orthorhombic WCuAl4 intermetallic (space group Cmme) / GGA-PBEsol / cell parameter a: 5.221 angstrom / unit cell dimension b: 8.802 angstrom / lattice constant c: 8.573 angstrom / D_calc: 5.990 g cm⁻³ / mean nearest-neighbor separation: 2.573 angstrom / min. internuclear distance: 2.529 angstrom
Nb2WCrN2 (space group P4mm) / GGA-PBE / cell parameter a: 3.065 angstrom / lattice constant c: 7.606 angstrom / D_calc: 10.45 g cm⁻³ / mean nearest-neighbor separation: 2.119 angstrom / min. internuclear distance: 2.014 angstrom
MnP-type palladium monosilicide, Au incorporated on the Pd sublattice, 1 in 16 / GGA-PBEsol / cell parameter a: 5.587 angstrom / unit cell dimension b: 3.450 angstrom / lattice constant c: 6.091 angstrom / mean dopant–neighbour distance over the 10 closest atoms: 2.698 angstrom / change in average atomic volume: 0.924 %
monoclinic ordered W0.25Mo0.75S1.25Se0.75 (space group Pm) / PBE+D3(BJ) / cell parameter a: 5.530 angstrom / unit cell dimension b: 3.198 angstrom / lattice constant c: 12.39 angstrom
defect chalcopyrite zinc indium selenide, under -1% of biaxial strain in the (001) plane / GGA-PBEsol / cell parameter a: 5.619 angstrom / lattice constant c: 11.62 angstrom [expt.: unstrained ZnIn2Se4 (defect chalcopyrite, I-4): a = 5.711, c = 11.42 Å (298 K)]
trigonal SSe2Zn3 (space group P3m1), Cl incorporated on the Se sublattice (site 1 of 2), 1 in 8 / GGA-PBE / cell parameter a: 4.006 angstrom / lattice constant c: 9.862 angstrom / mean dopant–neighbour distance over the 4 closest atoms: 2.619 angstrom / change in average atomic volume: 2.229 %
ST12 germanium, Sb on a lattice site (site 1 of 2), 1 in 24 / GGA-PBE / cell parameter a: 6.103 angstrom / lattice constant c: 7.055 angstrom / mean dopant–neighbour distance over the 4 closest atoms: 2.725 angstrom / change in average atomic volume: 2.103 %
TaW (space group P2/m) / r²SCAN / cell parameter a: 2.811 angstrom / unit cell dimension b: 4.569 angstrom / lattice constant c: 10.51 angstrom
B2 MnZn (space group Pm-3m), Cd incorporated on the Zn sublattice, 1 in 16 / GGA-PBE / cell parameter a: 3.036 angstrom / mean dopant–neighbour distance over the 8 closest atoms: 2.708 angstrom / change in average atomic volume: 1.789 %
orthorhombic As2GaIn2P (space group Imm2), Cd incorporated on the In sublattice (next to 4 As), 1 in 10 / GGA-PBE / cell parameter a: 4.180 angstrom / unit cell dimension b: 4.202 angstrom / lattice constant c: 18.04 angstrom / mean dopant–neighbour distance over the 4 closest atoms: 2.632 angstrom / change in average atomic volume: -0.689 %
YTaW4 (space group F-43m), Nb substituting for Ta, 1 in 4 / GGA-PBEsol / cell parameter a: 7.586 angstrom / mean dopant–neighbour distance over the 16 closest atoms: 3.182 angstrom / change in average atomic volume: 0.086 %
antimony tritelluride, nanosheet / GGA-PBE / cell parameter a: 4.312 angstrom / thickness between the outermost atoms: 7.410 angstrom